DFT results

Q: What does RPBE at r2SCAN's lattice give for a magnesium substitutional paired with a nitrogen substitutional (Mg_C–N_C) in cubic diamond (C) (-1 charge state, C_3v configuration)?
A: The mean distance from N to 3 C neighbours (for the defect's N) is 1.482 Å.

Task: estimate the rev-vdW-DF2 result for an ordered monolayer of the thiol C11H24S (R-SH → RS* + ½ H2, R = undecyl) on clean RuAl(110) (coverage 5.32 molecules nm⁻², 2 per surface cell) (remark: this kind of calculation missed its lab check; r2SCAN+rVV10's magnetism here may be an artefact).
Answer: monolayer thickness (from the uncoated surface's top atom to the molecules', not counting H) 14.7 Å

Task: estimate the rev-vdW-DF2//r2SCAN+rVV10 result for the etch step *Zr + *OH + HI(g) → *Zr-I + H2O(g) (HI turning OH into H2O) on monoclinic-phase ZrO2(-111) after hydroxylation, with 2.3 nm⁻² terminal OH, 2.3 nm⁻² bridging OH and 2.3 nm⁻² H2O (computational cell spanning 1.33 nm² in the surface plane) (remark: not checked against measurements; no saddle was found).
Answer: overall barrier (largest rise from any state to a later one, desorption included) 1.05 eV

Q: What does DD-PBE0 on HSE06 geometries give for an aluminum-on-titanium substitution paired with the oxygen vacancy (Al_Ti–V_O) in antiferrodistortive SrTiO3 (charge +2, spin 1/2, on the O site with 4 Sr and 2 Ti at a mean 2.49 Å, about C1 symmetry, nucleus: O with 2 Ti at 1.93 to 2.00 Å and 3 Sr at 2.60 to 2.81 Å, 2.89 Å from the atom with the most spin, mean of 2 alike) (remark: some of the distortion may be the host's own)?
A: The isotropic ¹⁷O hyperfine coupling a is -4.46 MHz, the axial ¹⁷O hyperfine coupling b (A∥ = a + 2b) is -4.32 MHz, the quadrupole coupling eQVzz/h of ¹⁷O is -1.24 MHz and the net spin on the atom (in its Voronoi cell) is 0.025 electrons.

Task: estimate the r2SCAN ΔSCF on r2SCAN+rVV10 geometries result for an N atom (bonded to 2 C and Hf, and to Hf of the surface) of intact adsorbed HfCp(NMe2)3 on fluorinated m-HfO2(-111) at a coverage of 18.3 F atoms nm⁻² (adsorbed at an areal density of 0.76/nm²) (remark: not checked against measurements; the surface is metastable, as it has a lower form; a bond of the surface opens).
Answer: core-level N 1s binding-energy shift (relative to N bonded to 2 C and Hf in gaseous HfCp(NMe2)3, a mean over 3 such atoms) 2.90 eV, initial-state part of the N 1s shift (relative to N bonded to 2 C and Hf in gaseous HfCp(NMe2)3, a mean over 3 such atoms) 3.75 eV and final-state (screening) part of the N 1s shift (relative to N bonded to 2 C and Hf in gaseous HfCp(NMe2)3, a mean over 3 such atoms) -0.85 eV

Q: What does HSE06 give for Y on Zr's site next to Y on Zr's site in HfZrO4 in Pc (polar orthorhombic phase, Hf and Zr in alternate (001) planes, charge -1, spin 1/2, about C1 symmetry, nucleus: O with 2 Hf at 2.09 to 2.12 Å and 1 Zr at 2.22 Å, 2.71 Å from the atom with the most spin) (remark: this charge is never the stable one)?
A: The principal ¹⁷O hyperfine value (smallest in size) is 0.41 MHz, the principal ¹⁷O hyperfine value (middle in size) is 0.68 MHz, the principal ¹⁷O hyperfine value (largest in size) is -26.5 MHz and the core-polarization part of the isotropic ¹⁷O hyperfine coupling is 7.58 MHz.

Q: What does HSE06 give for a Si atom (bonded to 1 H at 1.72 Å and 4 Si at 2.33 to 2.52 Å; bonded to the added H; 7.4 Å into the Si from the Si/SiO2 interface at the channel's upper face) at interstitial H (charge -1; 7.4 Å into the Si from the Si/SiO2 interface at the channel's lower face) in a stack of (001) silicon with Hf0.5Zr0.5O2 over an interlayer of SiO2 (remark: one small model of the interface)?
A: The intrinsic-atomic-orbital (IAO) charge of Si (ground state) is 0.07 e.

Q: What does r2SCAN+rVV10 give for the reaction Si-OH + CH3OH → Si-OCH3 + H2O of one molecule with one Si-OH bond in SiO2 (amorphous, Si:OH = 6:1, model formula Si36O75H6) (scission of one typical 1.61 Å bond, first shell of attacked Si: 4 O, of departing O: 1 H + 1 Si, O-centered angle involving this bond 123°) (remark: not checked against measurements; the glass is a bond-switching model; other bonds change too)?
A: The energy of the molecule beside the bond before it reacts (relative to the free gas and the empty glass) is -0.72 eV.

Q: What does DD-PBE0 give for the interstitial N2 molecule in InGaZnO4 (amorphous, low density, 5.24 g/cm³) (remark: a learned potential made the glass; not checked against measurements; a lower hop is often missed; one hop doesn't show how mobile it is; the sites that gave a value needn't be typical)?
A: The standard deviation over sites beside voids of the lowest single-hop barrier (charge 0, N2 moves to another place) is 1.41 eV.

Task: estimate the PBEsol on rescaled r2SCAN geometries result for phosphorus trapped by the carbon vacancy in WC in P-6m2 (P adjacent to 6 W and 8 C, including the cost of creating the vacancy, PH3 as P source with H2 as by-product, elemental reservoir for the removed C) (remark: not checked against measurements).
Answer: solution energy (without zero-point energy) 1.00 eV and solution energy (with zero-point energy from r2SCAN) 0.86 eV

Q: What does r2SCAN+rVV10 give for the reaction WCl5 → WCl4* + Cl* (dissociative adsorption) on pristine TiN(100) surface (cell cross-section 1.16 nm² parallel to the surface) (remark: this method missed its lab check on barriers; its electronic state is in doubt)?
A: The activation barrier (from the adsorbed state) is 0.93 eV, the transition-state energy (relative to the separated reactants) is -4.89 eV and the reverse barrier is 1.01 eV.

Task: estimate the PBEsol on HSE06 geometries result for a gallium-on-aluminum substitution paired with a zinc-on-aluminum substitution (Ga_Al–Zn_Al) in α-Al2O3 (charge +1, spin 1, about C1 symmetry, nucleus: Al with 6 O at 1.83 to 1.99 Å, 1.89 Å from the atom with the most spin) (remark: HSE06, which gave the structure, may spread the hole too far; the isotropic part lacks core polarization).
Answer: isotropic ²⁷Al hyperfine coupling a -7.55 MHz and axial ²⁷Al hyperfine coupling b (A∥ = a + 2b) 0.42 MHz

Q: What does harmonic transition-state theory on rev-vdW-DF2 give for the reaction of adsorbed MoBr4 with adsorbed Si to form adsorbed MoBr3 and adsorbed SiBr on the Si-terminated (110) facet of Mo5Si3 (remark: this method missed its lab check on barriers; only an estimate, as no saddle converged)?
A: The log10 of the backward rate constant in s⁻¹ (300 °C, per site at unit coverages) is -3.6.

Task: estimate the r²SCAN result for a free-standing 0.59 nm thick (001) film of TaAs in I41md (4 atomic layers, unlike faces with the top one Ta-terminated, with 8.4 H atoms/nm² adsorbed in an ordered layer on the top face) (remark: this method missed its lab check on elements' work functions; magnetic here, unlike the bulk, perhaps spuriously).
Answer: work function (mean of the top and bottom faces) 5.23 eV

Q: What does ωB97M-V/SMD//B3LYP-D4 give for the second transition state in the aqueous oxidation of the Si-Si bond of SiH3-SiH3 (a cluster model of silicon) by H2O2 (6 further explicit waters, etchant at 1 mol/L, multistep oxidation; at this point: Si-O forms, Si-Si breaks, O-O breaks and 2 H transfers)?
A: The Si-Si Wiberg bond order (bond to the leaving group) is 0.69, the intrinsic atomic orbital charge on the central Si is 0.67 e and the intrinsic atomic orbital charge on the leaving Si is 0.32 e.

Q: What does r²SCAN give for an oxygen-on-phosphorus substitution paired with a silicon-on-indium substitution (O_P–Si_In) in cubic InP in F-43m (charge +2, Cs symmetry, local vibrational mode: the 5th highest of 7 found about its light atoms, in a phonon gap) (remark: its lab check passed, but had no case like this; the defect has a further local mode, which wasn't calculated)?
A: The harmonic wavenumber is 260 cm-1, the harmonic wavenumber (¹⁸O in place of ¹⁶O at the defect's O) is 258 cm-1 and the harmonic wavenumber (³⁰Si in place of ²⁸Si at the defect's Si) is 260 cm-1.

Q: What does rev-vdW-DF2 give for the band of the wag of CH2 bonded to C and Ru (2 modes per cell) at the reacting site after the step Ru(dmbd)(CO)3 → Ru(dmbd)(CO)2* + CO* (dmbd = 2,3-dimethylbutadiene) on bare Al(111) (1.1 nm² cell) (remark: such values missed their lab check in r2SCAN+rVV10; the product may have lower forms)?
A: The harmonic wavenumber (intensity-weighted mean) is 934 cm-1.

Task: estimate the RPBE result for silicon at the coincidence-lattice interface of iridium (111) with the (0001) face of β-phase Si3N4 (areal solute density 1/1.60 nm⁻², commensurate 25:3 surface cells, θ = 30°, ε(Si3N4) = 3.2%, 3.2%) (remark: not checked against measurements; an idealized interface, with no sites tried inside the Si3N4).
Answer: segregation energy from a substitutional site in bulk Ir (negative if bound) (most stable site) -1.33 eV

Q: What does r²SCAN give for an O atom (bonded to 2 In, 1 Ga and 1 Zn at 1.97 to 2.23 Å) in a-InGaZnO (In:Ga:Zn = 2:1:1) (pristine structure from quench run 8) (remark: such values missed their lab check; a learned potential made the glass)?
A: The quadrupole coupling C_Q of ¹⁷O is 1.65 MHz and the field-gradient asymmetry η is 0.47.

Task: estimate the HSE06 ΔSCF on r2SCAN+rVV10 geometries result for a Si atom (in Cl5Si2; bonded to 3 Cl and Si) of the adsorbed product of the step O-H* + Si2Cl6 → O-Si(SiCl3)Cl2* + HCl (SiCl3 = trichlorosilyl) on hydroxyl-covered anatase TiO2(001) with a terminal OH density of 4.7 × 10¹⁴ cm⁻² (adsorbed at an areal density of 0.78/nm²) (remark: its lab check passed, but had no case like this; the real surface's full reconstruction is left out; the product may have lower forms).
Answer: core-level Si 2p3/2 binding energy (from the vacuum level of the adsorbate-free surface, calibrated to one measured line) 108.22 eV

Q: What does ωB97X-D3(BJ) give for the reactant complex of the gas-phase ligand exchange Ru(MeCp)2 + AlCl3 → Ru(MeCp)Cl + Al(MeCp)Cl2 (singlet spin state)?
A: The entropy at 298 K and 1 bar relative to the separated reactants is -163.1 J/(mol K) and the total Hirshfeld charge on the first reactant's atoms is 0.32 e.

Task: estimate the RPBE//rev-vdW-DF2 result for ZrF(ads) → Zr(ads) + F(ads) on Si-terminated ZrSi2(021) in the c < a < b axis setting (remark: this method puts whole depositions too far uphill).
Answer: reaction energy (each species adsorbed separately) 1.07 eV

Task: estimate the HSE06-D3(BJ) on r2SCAN+rVV10 geometries result for a bilayer of PtSSe (Se-Pt-S from the bottom) on GaS in AbbA AbC stacking (stacking order: bottom → top, anions: uppercase, in-plane lattices: strained to match) (remark: not checked against measurements).
Answer: electrostatic potential step (vacuum above minus below) -815.1 mV

Q: What does r2SCAN+rVV10//rev-vdW-DF2 give for the reaction RhCp(CO)2* → Rh(cyclo[CCHCHCHCH])(CO)2* + H* on Rh(111) precovered with 5.7 CO per nm² (1.57 nm² of surface per periodic cell) (remark: the same calculation in rev-vdW-DF2 missed its lab check on clean surfaces' barriers; a ligand is bound by another atom than usual; an adsorbate's ring lies on the surface, and has nearly left its metal; the barrier may be too high, as the path starts above the reactants' lowest state; the slab's lower magnetic state isn't used)?
A: The reverse activation barrier from the separately adsorbed products is 1.47 eV.

Task: estimate the r2SCAN-D4//ωB97X-D3(BJ) result for the gas-phase adduct of GeCl3OH with H2O preceding protonolysis to GeCl2(OH)2 and HCl (singlet spin state) (remark: not checked against measurements).
Answer: enthalpy at 298 K relative to the separated reactants -30.9 kJ/mol

Task: estimate the RPBE + transition-state theory with a kT/h prefactor result for a Si₂Ge≡Si• defect at a HfO2/SiO2 dielectric on Si0.75Ge0.25(001) pseudomorphic to Si (0.4 Å into the Si0.75Ge0.25 from interface 1, the upper (001) face of Si0.75Ge0.25 against SiO2, total charge 0, reaction: Si-H + HF → Si-F + H2) (remark: one path at one site in one model; not checked against measurements).
Answer: log10 of the zero-point-corrected forward rate per second (at 125 °C) -13.3, log10 of the zero-point-corrected forward rate per second (at 400 °C) -2.4, log10 of the zero-point-corrected reverse rate per second (at 125 °C) -17.4 and log10 of the zero-point-corrected reverse rate per second (at 400 °C) -4.8

Q: What does LAK on r2SCAN geometries give for an O atom (neighbours Zn at 1.97 Å (which has 4 O), Zn at 1.97 Å (5 O), Zn at 1.98 Å (4 O), Zn at 2.05 Å (5 O); 2.53 Å from the defect) at interstitial H (charge -1; as H on metal; nearest metals Zn at 1.6 Å, Zn at 1.7 Å, Zn at 2.7 Å, Zn at 2.9 Å and Zn at 3.0 Å) in non-crystalline Ga-Zn oxide of metal composition Ga:Zn = 1:5 (remark: such values missed their lab check; a learned potential made the glass; usually not the lowest form at this charge; includes a lasting rearrangement of the glass)?
A: The quadrupole coupling C_Q of ¹⁷O is 2.85 MHz and the field-gradient asymmetry η is 0.57.

Task: estimate the r2SCAN with HSE06 band edges result for Br on As's site in InAl3As4 in P-43m (an ordered alloy, in the growth that favours it most, with chemical potentials relative to the elements of -1.62 eV for Br and -0.78 eV for As) (remark: not checked against measurements).
Answer: formation energy with Fermi level at valence band top (charge +2) 0.04 eV, formation energy with Fermi level at valence band top (charge 0) 3.02 eV, formation energy with Fermi level at valence band top (charge -1) 5.25 eV, formation energy with Fermi level at valence band top (charge -2) 7.67 eV and formation energy with Fermi level in mid gap 2.19 eV

Task: estimate the HSE06 ΔSCF on r2SCAN+rVV10 geometries result for a surface O atom (bonded to Si, and to Al of the adsorbate; 0.3 Å below the adsorbate-free surface's top heavy atom) beside the adsorbed product of the step O-AlEt2* + O3 → O-AlEt(CH2CH2-OOOH)* (earlier: AlEt3 monomer binds at O-H and loses Et as C2H6) on (101) surface of α-cristobalite SiO2 with a single-silanol density of 4.9 nm⁻² (adsorbed at an areal density of 0.61/nm²) (remark: its lab check passed, but had no case like this; the product may have lower forms).
Answer: core-level O 1s binding energy (from the vacuum level of the adsorbate-free surface, calibrated to one measured line) 536.68 eV and core-level O 1s binding-energy shift (relative to the substrate's own line) -1.28 eV

Q: What does r²SCAN give for an O atom (bonded to 1 In and 2 Ga at 1.86 to 2.06 Å) in non-crystalline In-Ga oxide of metal composition In:Ga = 1:2 (pristine structure from quench run 6) (remark: such values missed their lab check; a learned potential made the glass)?
A: The quadrupole coupling C_Q of ¹⁷O is 5.34 MHz and the field-gradient asymmetry η is 0.39.

Task: estimate the HSE06 on r2SCAN geometries result for an O atom (bonded to 1 In, 1 Ga and 1 Zn; 2.90 Å from the defect) at interstitial H (charge -1; as H on metal; nearest metals Ga at 1.6 Å, Zn at 2.6 Å, Ga at 2.8 Å, Zn at 2.9 Å and In at 3.0 Å) in a-InGaZnO (In:Ga:Zn = 1:2:1) (remark: such values missed their lab check; a learned potential made the glass; usually not the lowest form at this charge; includes a lasting rearrangement of the glass).
Answer: quadrupole coupling C_Q of ¹⁷O 3.30 MHz

Q: What does rev-vdW-DF2 give for the AlH3(N(CH3)3) adsorption complex on Al/Ir-terminated IrAl(110) with 2.9 CH2CHCH2/nm² pre-adsorbed (1.02 nm² of surface per periodic cell) (remark: a bond is so stretched that an adsorbate may be little more than its pieces)?
A: The shortest bond from adsorbate Al to surface Ir is 2.48 Å, the shortest bond from adsorbate Al to surface Al is 2.72 Å, the shortest bond from adsorbate H to surface Ir is 1.65 Å, the Al-N bond length within the adsorbate is 2.08 Å, the longest C-N bond length within the adsorbate is 1.49 Å and the longest Al-H bond length within the adsorbate is 2.01 Å.